At the r²SCAN level, a Si–As defect pair (Si(Ge)–As(Ge)) in diamond-cubic Ge (Fd-3m) (at the measured lattice, charge +1, atom: Si with 3 Ge at 2.41 Å and 1 As at 2.43 Å, part of the defect) shows a ground-state partial charge on silicon from Bader analysis of 0.48 e.
At the TASK level, L10 PtZn (remark: not checked against measurements) shows an a-axis ρ₀λ figure of merit in the constant-mean-free-path approximation of 12.7 ×10⁻¹⁶ Ω m², a ρ₀λ product along c (constant mean free path approximation) of 8.10 ×10⁻¹⁶ Ω m² and a product of bulk resistivity and electron mean free path, averaged over current directions, with constant mean free path of 10.7 ×10⁻¹⁶ Ω m².
At the transition-state theory on r2SCAN on r2SCAN+rVV10 geometries level, one NO molecule in amorphous C96H54 (a-C:H, [H] = 36 at.%) (remark: not checked against measurements; the glass is a bond-switching model; the search can miss sites where the gas takes an electron or reacts; may hold only below about 10^5 Pa; uncertain by an order of magnitude or more; a real film may be far more permeable; in some cells a lower path may be missing, or the barrier is only a lower bound for its path, or the gas reacts beyond the saddle) shows a 5-cell median of log₁₀ permeability at 25 °C in the dilute limit, with permeability in mol·m/(m²·s·Pa) of -41.7.
According to ωB97M-V//ωB97X-D3(BJ), the gas-phase dissociative ionization e⁻ + Hdmap → (CH3)2NCH2C(CH3)OH + H⁺ + 2 e⁻ (parent molecule: 1-dimethylamino-2-propanol) has a thermochemical threshold E_th(0 K) of 17.32 eV.
At the r²SCAN level, substitutional Zn on the Si site in zircon-type HfSiO4 (remark: the spin is unsure; this charge state isn't settled) shows a Zn local moment for q = 0 (PAW sphere) of 0.26 μ_B.
According to r2SCAN+rVV10//rev-vdW-DF2, SiH3SiHSiH3* → SiH3SiH* + SiH3* on the Si-terminated (10-11) surface of hexagonal MoSi2 (remark: not checked against measurements; the surface itself rearranges) has a ΔE_r (each adsorbed species calculated separately) of -1.28 eV.
According to r2SCAN+rVV10, a P interstitial in 2H-WS2 (P63/mmc) has a d_min(P–S), q = -1 of 1.89 angstrom.
At the DD-RSH-CAM level, Nb on Zr's site in ZrO2 (Pca21) (remark: this method missed its lab check) shows a highest stable charge q of 1 e and a lowest stable charge state q of -1 e.
According to RPBE, Heusler ScNi2In (remark: not checked against measurements) has a ρ₀λ figure of merit in the constant-mean-free-path approximation of 9.49 ×10⁻¹⁶ Ω m².
According to LDA, orthorhombic antipolar HfO2 (space group No. 61, Pbca) containing cerium on 12.5% of its cation sites (no applied stress, one SQS realization with cell contents Hf28Ce4O64) has a pseudocubic short-axis length of 5.011 angstrom, an intermediate-length cell edge in the pseudocubic setting of 5.057 angstrom and a maximum pseudocubic lattice parameter of 5.212 angstrom.
According to transition-state theory on r2SCAN+rVV10, one He atom in amorphous HfAl2O5 network (bottleneck geometry for a single cell: centre to nearest atom of the empty glass 1.55 Å, ring composition 4 Al, 2 Hf and 6 O, shortest guest–glass separation He···O 2.06 Å) (remark: not checked against measurements; a learned potential made the glass; uncertain by an order of magnitude or more; a real film may be far more permeable) has a cell-specific log10 permeability (mol/(m s Pa), dilute gas, T = 25 °C) of -33.4, a cell-specific log10 permeability (mol/(m s Pa), dilute gas, T = 200 °C) of -26.0 and a cell-specific log10 permeability (mol/(m s Pa), dilute gas, T = 400 °C) of -22.2.
At the CCSD(T)-corrected RPA+rSE//r2SCAN+rVV10 level, SiMe3(OMe) adsorbed on α-cristobalite SiO2(101) with 2.4 OSiMe3 and 2.4 OH per nm² (associative (non-dissociative) adsorption at 0.61 nm⁻²) (remark: not checked against measurements; distant slab atoms move, so it may depend on the cell's size; one of several forms of this termination) shows an adsorption energy, defined as E(adsorbate/surface) − E(surface) − E(free adsorbate) of -0.56 eV.
At the rev-vdW-DF2 level, the band of the scissor of NH2 bonded to two Si (one mode per cell) at the reacting site after the step N-MoCl4* + NH3 → N-MoCl3(NH2)* + HCl (earlier: MoCl5 binds at N-H and loses Cl as HCl; one surface proton had also moved) on (0001) surface of β-Si3N4 bearing 6.0 NH2 and 6.0 NH per square nanometer (A_cell = 1.5 nm²) (remark: not checked against measurements; the product may have lower forms) shows an infrared intensity per cell for polarization perpendicular to the surface of 22 km/mol.
According to harmonic transition-state theory on r2SCAN+rVV10//rev-vdW-DF2, CHNC* → HCN* + C* on Mo(111) (remark: the same calculation in rev-vdW-DF2 missed its lab check on barriers) has a log10 of the forward rate constant in s⁻¹ at 200 °C of 2.3, a log10 of the forward rate constant in s⁻¹ at 300 °C of 4.2, a log10 of the forward rate constant in s⁻¹ at 400 °C of 5.5 and a log10(k_rev/s⁻¹) at 300 °C, per site at unit coverages of -2.7.
According to LAK on r2SCAN geometries, an In atom (bonded to 4 O and 2 H; to 5 O without the defect; 1.91 Å from the defect) at an O vacancy holding two H (charge 0; as two H on metals; the missing O was bonded to 3 In; nearest metals In at 1.9 Å, In at 2.1 Å, In at 2.1 Å, In at 3.7 Å and In at 3.7 Å) in amorphous indium gallium oxide with an atomic In:Ga ratio of 3:1 (remark: such values missed their lab check, which had only other elements; a learned potential made the glass) has a ¹¹⁵In quadrupolar coupling constant C_Q of -275 MHz.
At the r2SCAN+rVV10 level, Zn/V co-substituted wurtzite AlN with cation-site fractions of 8.33% Zn and 4.17% V (single-domain, fully relaxed Al42Zn4V2N48 supercell, one special quasi-random structure) (remark: not checked against measurements) shows a piezoelectric coefficient e33 of 1.41 C m⁻², a piezoelectric coefficient e31 of -0.55 C m⁻², a piezoelectric coefficient e15 of -0.28 C m⁻² and an effective thin-film piezoelectric coefficient e31,f of -0.98 C m⁻².
According to r2SCAN on HSE06 geometries, a H–H defect pair (H(i)–H(i)) in rutile TiO2 (charge +1, spin 1/2, about C1 symmetry, nucleus: Ti with 6 O at 1.99 to 2.04 Å, with the most spin) (remark: not checked against measurements; this charge is never the stable one) has a nuclear quadrupole coupling constant C_Q of ⁴⁷Ti of 14.7 MHz.
According to PBEsol at r2SCAN's lattice, a H–Au defect pair (H(i)–Au(Si)) in diamond cubic Si (charge -2, C3v symmetry, local vibrational mode: the only one, mainly a stretch of Au-H) has a vibrational wavenumber in the harmonic approximation using a cell with 64 sites and a single k point of 1792 1/cm.
At the HSE06 on r2SCAN+rVV10 geometries level, polar orthorhombic (Pca2_1) ZrO2, Si on 6.25% of cation sites, uncompensated O vacancies on 1.56% of O sites (stress-free, one SQS (Zr30Si2O63), homogeneous switching, polar layers become spacers and spacers become polar) shows a calculated E_gap (at the transition state) of 2.2 eV.
According to HSE06 (partly with r2SCAN force constants) + T-matrix and Boltzmann transport, Au on Ga's site in wurtzite GaN (P63mc) (charge +1, 3 unpaired electrons, no free-carrier scattering, 1e20 defects/cm³) (remark: the same calculation in r2SCAN missed its lab check on dopants that give free carriers; the defect's scattering is probably a little low; leaves out scattering by the defect's spin or reorientation; from a small supercell, whose images affect the defect strongly) has an average phonon-defect scattering rate at 1 THz of 0.28 ns⁻¹, an average phonon-defect scattering rate at 1.5 THz of 3.0 ns⁻¹, an average phonon-defect scattering rate at 2 THz of 51 ns⁻¹, an average phonon-defect scattering rate at 3 THz of 69 ns⁻¹, an average phonon-defect scattering rate at 4 THz of 36 ns⁻¹ and an average phonon-defect scattering rate at 6 THz of 57 ns⁻¹.
At the LAK on r2SCAN geometries level, an O atom (neighbours Ga at 1.86 Å (which has 5 O), In at 2.14 Å (5 O), In at 2.17 Å (4 O); 3.58 Å from the defect) at an O vacancy holding one H (charge 0; as H on metal; the missing O was bonded to 1 In, 1 Ga and 1 Zn; nearest metals Ga at 1.8 Å, In at 2.0 Å, Zn at 2.5 Å, Zn at 2.8 Å and Ga at 3.6 Å) in amorphous form of InGaZnO4 (remark: a learned potential made the glass; it may ionize in a larger cell; this form is never the stable one in HSE06) shows an integrated s spin density within the atom's PAW sphere of 0.007 electrons and a p-orbital spin population in the atom's PAW sphere of 0.060 electrons.
According to r2SCAN+rVV10//rev-vdW-DF2, the surface dissociation step Si2H6(ad) → 2 SiH3(ad) on NiSi(111), Ni/Si termination (remark: not checked against measurements) has a ΔE_r (each adsorbed species calculated separately) of -1.47 eV.
At the r2SCAN+rVV10 level, the reaction Mo(NtBu)2(NMe2)2 → C12H29MoN4* + H* (by C-H scission; Mo(NtBu)2(NMe2)2 = bis(tert-butylimido)bis(dimethylamido)molybdenum) on clean W(110) (slab cell with a surface area of 1.48 nm²) shows a net Bader charge of the reacting C atom at the TS of 0.16 e and a net Bader charge of the reacting H atom at the TS of -0.23 e.
At the r2SCAN with half a core hole level, an O atom (neighbours In at 2.11 Å (which has 5 O), In at 2.22 Å (6 O), In at 2.23 Å (6 O), In at 2.26 Å (6 O)) in amorphous form of In2O3 (pristine, quenched model 1, 1 eV broadening, energies calibrated against the measured ZnO peak) (remark: not checked against measurements; a learned potential made the glass) shows an O K-edge σ_abs at peak 1 of 2 of 1.20 Mb and a peak absorption cross section at the oxygen K edge (2nd peak out of 2) of 0.87 Mb.
According to r2SCAN + harmonic transition-state theory, one fluorine atom introduced into the amorphous Ti42Si8N50 structure (averaged over structural models, excluding tunneling) (remark: not checked against measurements; a most stable site has a host atom moved to another place, and a lower one may have been missed; mostly host atoms move at a saddle, so the prefactor is poor; for H in metallic glasses such barriers are mostly above the measured ones; a learned potential made the glass; may be off by several orders of magnitude) has a log10 of the diffusion coefficient in m²/s at 25 °C of -53.1, a log10 of the diffusion coefficient in m²/s at 100 °C of -43.8 and a log10 of the diffusion coefficient in m²/s at 400 °C of -27.4.
According to RPBE on rescaled rev-vdW-DF2 geometries, P in place of one Ir atom 3.5 Å below the Si-terminated IrSi(011) surface (axes b < a < c) (remark: the same calculation in rev-vdW-DF2 missed its lab check on pure metals; a whole plane shifted sideways, so it may depend on the slab's size) has a ΔE for host + PH3(g) → host with P in place of one Ir + 3/2 H2(g) + Ir(s) of 2.00 eV.
According to r2SCAN on r2SCAN+rVV10 geometries, a free-standing (111) film of 5 cation layers cut from polar orthorhombic (Pca21) Hf0.5Zr0.5O2 (polar axis c, Hf and Zr in alternate planes, at +3% biaxial strain, with 1 × (OH⁻ added on the positive face and H⁺ added on the negative face) per 48 Å² cell) (remark: not checked against measurements; includes the effect of the field from its faces' net charge) has an excess energy per surface area (mean of both faces, relative to the equally strained crystal and free H2O at 0 K) of 1.162 J/m², an energy relative to the bulk monoclinic (P21/c) phase without strain and free H2O at 0 K of 453.8 meV per cation and a formation energy per pair of surface charges from the clean film and H2O (negative when energetically favoured) of -1.696 eV.
At the r2SCAN-D4/SMD//B3LYP-D4 with no outer waters level, the aqueous conversion of [CoCl6]³⁻ (octahedral, singlet) to [CoCl6]³⁻ (octahedral, quintet) (remark: not checked against measurements; a closed shell was kept, though an open one is lower) shows a ΔG⦵ at 25 °C of -7.8 kJ mol⁻¹.
According to LDA, wurtzite AlN with 16.7% La on the cation sublattice (single-domain, fully relaxed Al40La8N48 supercell, one special quasi-random structure) (remark: the same calculation in r2SCAN+rVV10 missed its lab check) has a piezoelectric tensor component d33 of 7.2 pm/V, a piezoelectric tensor component d31 of -3.5 pm/V, a piezoelectric tensor component d15 of -8.4 pm/V and an effective piezoelectric coefficient d33,f of a clamped film along c of 4.60 pm/V.
At the HISS level, N_O in amorphous In-Ga-Zn-O (In:Ga:Zn = 2:1:2) (O site with bonds to Ga (1.78, 1.91 Å) and In (2.15 Å) before defect formation, ε_F at the CBM, μ = ½E(N2) and ½E(O2)) (remark: a learned potential made the glass; not checked against measurements, and a related check on crystals missed; one site in one model) shows a formation energy at charge +1 of 5.99 eV and a formation energy at charge -1 of 4.43 eV.
At the r2SCAN-D4//ωB97X-D3(BJ) level, the gas-phase electron-impact dissociative ionization e + SiF2(NH2) → SiF(NH2)⁺ + F + 2e (remark: not checked against measurements) shows a thermochemical threshold E_th(0 K) of 13.84 eV.
According to HSE06 ΔSCF, a Si atom (bonded to 3 Si at 2.35 to 2.36 Å and 1 Ge at 2.38 Å; 8.7 Å into the Si0.75Ge0.25 from the interface) in a stack of nitrided SiO2 on Si0.75Ge0.25(110) strained to Si (remark: atoms' shifts narrowly missed their lab check; one small model of the interface; the frozen core made Si's shifts 12% too large in test molecules) has a Si 2p core-electron binding energy shift (ΔCEBE), with the Si0.75Ge0.25 interior average set to zero of 0.03 eV.